Calculated properties

clean Cu(111) compared with amorphous SiO2 with an OH density of 4.1 nm⁻², initial uptake of (cyclopentadienyl)tris(dimethylamido)hafnium after the inhibitor trimethoxy(propyl)silane (100 Pa; a layer with a one-molecule gap in each cell wherever it stays), precursor gas at 10 Pa by transition-state theory on rev-vdW-DF2//r²SCAN+rVV10 (no better than guessing on published processes) (remark: this method missed its lab check on sticking probabilities; first steps on ideal surfaces, not a film's selectivity; one patch of a glass that a learned potential made; the slab has a lower form; this approach missed its lab check on selectivity; uptake on Cu(111) may be too high) -> log10 of the uptake rate on Cu(111) over that on SiO2 (150 °C) -1.6, log10 of the uptake rate on Cu(111) over that on SiO2 (250 °C) -2.5, log10 of the uptake rate on Cu(111) over that on SiO2 (350 °C) -3.1